Calculated properties

GGA-PBEsol gives LaYInCd (space group F-43m) a lowest optical phonon at the zone centre (negative if imaginary) of 86.36 cm⁻¹.
GGA-PBEsol predicts that Ti$_3$Mn$_2$Fe (space group P4/mmm) (+3% (001) biaxial strain) has a lowest optical phonon at the zone centre (negative if imaginary) of 98.50 cm⁻¹.
r²SCAN predicts that CaLa$_2$HfO$_6$ (space group R3) has a lowest optical phonon at the zone centre (negative if imaginary) of 106.1 cm⁻¹, a mean electronic relative permittivity of 4.157, a long-wavelength refractive index (mean over directions) of 2.039 and a birefringence (extraordinary less ordinary index) of -0.064.
r²SCAN gives InPbO3 (space group P-31m) a lowest optical phonon at the zone centre (negative if imaginary) of 35.00 cm⁻¹.
r²SCAN predicts that W$_8$Hg (space group I4/mmm) (same cell size and shape as Ta$_8$Hg) has a lowest optical phonon at the zone centre (negative if imaginary) of -40.92 cm⁻¹.
PET-MAD-S 1.6 (machine-learned potential) predicts that InGa2AlSb4 (space group I-4) (+2% uniaxial strain along [110]) has a lowest optical phonon at the zone centre (negative if imaginary) of 53.10 cm⁻¹.
SevenNet-0 (machine-learned potential) gives Li2SiTeO6 (space group R3) a lowest optical phonon at the zone centre (negative if imaginary) of 188.4 cm⁻¹.
PET-OMat-S (machine-learned potential) predicts that SrCaAu2 (space group Amm2) has a lowest optical phonon at the zone centre (negative if imaginary) of 55.32 cm⁻¹.